Compound & Case & Theory & Remark & Minimum Al-N distance from the solute [Å] & Al solute charge from Bader analysis [e] & Hirshfeld-partitioned magnetic moment of solute Al [Bohr magnetons] & Atomic volume of the Al solute (Voronoi) [Å^3] \\
\hline
aluminum at the coincidence-lattice interface of iridium (111) with the (0001) face of β-phase Si3N4 & most stable site, one solute atom per 1.60 nm², matched at 25:3 surface cells, rotated by 30°, Si3N4 strained by 3.2% and 3.2% & r2SCAN & an idealized interface, with no sites tried inside the Si3N4 & 1.90 & 2.26 & 0.00 & 15.4 \\